At the rev-vdW-DF2 level, the reaction Ni(iPr-dad)* → Ni(CH3CH(CH3)NCHCHNC(CH3)CH3)* + H* on Al-terminated Ni2Al3(10-11) (iPr-dad: 1,4-diisopropyl-1,4-diazabutadiene) (remark: this method puts whole depositions too far uphill) shows an energy change of the surface reaction, each species adsorbed on its own of 0.18 eV. At the rev-vdW-DF2 level, the reaction CF3C(O)2CHC(CF3)O* → CHC(CF3)O* + CF3C(O)O* on Rh(100) (remark: not checked against measurements) shows an energy change of the surface reaction, each species adsorbed on its own of -0.93 eV.